DFT results

1. Ag12Al3Sn (P4/mmm): DFT (r2SCAN) states at Fermi level with spin-orbit coupling 0.31 per eV per atom
2. Sr3Ca4Mg (P4/mmm): DFT (r2SCAN) bulk modulus 16 GPa
3. Au5Zn (C2/m): DFT (r2SCAN) field gradient Vzz (Zn) -0.73 ×10²¹ V/m², field gradient's asymmetry (Zn) 0.11, quadrupole coupling size (Zn) 2.15 MHz, highest NQR line (Zn) 0.644 MHz
4. In2PoS4 (I4/m): r²SCAN+rVV10 energy above hull 14 meV/atom, cohesive energy 3.41 eV/atom, density 5.10 g/cm³, formation energy with spin-orbit coupling -0.550 eV/atom
5. Pd5CuAg4 (P4/mmm): DFT (r2SCAN) permittivity at 633 nm (ε1) -7.0, permittivity at 633 nm (ε2) 14
6. SrSnBr4 (C2/m): hybrid DFT (HSE06) theoretical least direct gap 3.36 eV, theoretical band gap with spin-orbit coupling 3.11 eV, theoretical least direct gap with spin-orbit coupling 3.29 eV
7. Mn2Pt9Zn (P4/mmm): DFT (r2SCAN) resistivity times mean free path along worst axis 11.5 ×10⁻¹⁶ Ω m², spin polarisation of current -4 %
8. PdAu2Zn6 (Immm): DFT (r2SCAN) interband ε2 (0.5 eV) 68, interband ε2 (0.75 eV) 49, interband ε2 (1 eV) 41, interband ε2 (1.25 eV) 29, interband ε2 (1.5 eV) 19, interband ε2 (2 eV) 9.7